DFT results

| crystal | symmetry | case | theory | result |
|---|---|---|---|---|
| SnS$_2$ | - | sheet | PBE0@PBE | calculated smallest direct gap 3.485 eV |
| InTe | - | sheet | PBEsol | E$_{vac}$ − E$_{VBM}$ 5.5 eV |
| ordered Mg$_{0.25}$Cd$_{0.125}$Zn$_{0.625}$Se | R3m | -3% biaxial strain in the (0001) plane | MS2 | calculated band gap 1.3 eV |
| rock-salt YAs | Fm$\bar{3}$m | on the lattice of YP | PBE | DOS near E$_F$ (about ±0.2 eV) 0.116 states/eV per atom; polarization-averaged intraband plasma energy 2.680 eV; ⟨ρλ⟩ (orientational average) 51.70 10⁻¹⁶ Ω m² |